DFT-PBEsol run on TaB2, (11-20)-cut slab, about 9 Å thick, with Mo for the outermost Ta finished: mean distance to the nearest neighbour = 1.972 Å, height between the outermost atoms = 7.756 Å, distance from a replaced site to the nearest atom of the rest of the film = 2.294 Å
DFT-PBEsol run on monoclinic TiW4 (C2/m), (001) slab, 8.2 Å film finished: mean distance to the nearest neighbour = 2.588 Å, distance between the film's outermost nuclei = 6.967 Å, shortest distance between two atoms = 2.482 Å
DFT-PBE run on NbN (I41md), (110) surface, 4.1 Å film finished: mean distance to the nearest neighbour = 2.089 Å, distance between the film's outermost nuclei = 2.879 Å, shortest distance between two atoms = 2.056 Å
DFT-PBE run on trigonal Pt2Al3 (P-3m1), (0001) slab, 5.2 Å film finished: mean distance to the nearest neighbour = 2.569 Å, distance between the film's outermost nuclei = 3.383 Å, shortest distance between two atoms = 2.551 Å
DFT (LDA) run on ordered FeSe0.25S0.75, nanosheet finished: mean distance to the nearest neighbour = 2.145 Å, height between the outermost atoms = 2.582 Å, lattice constant a = 5.006 Å, mean distance from S to its 4 nearest neighbours = 2.129 Å, mean distance from Se to its 4 nearest neighbours = 2.268 Å
DFT-PBE run on orthorhombic SiO2 (Pna21), (010) slab, 14.3 Å film finished: mean distance to the nearest neighbour = 1.607 Å, distance between the film's outermost nuclei = 13.38 Å, shortest distance between two atoms = 1.527 Å
DFT-PBE run on corundum-type In2O3 (R-3c), (0001) surface, 4.9 Å film finished: mean distance to the nearest neighbour = 2.045 Å, distance between the film's outermost nuclei = 3.178 Å, shortest distance between two atoms = 2.011 Å
DFT-PBE run on Ba4HgCdSn2 (R-3m), (10-10) surface, 6.9 Å film finished: mean distance to the nearest neighbour = 3.451 Å, distance between the film's outermost nuclei = 4.791 Å, shortest distance between two atoms = 3.353 Å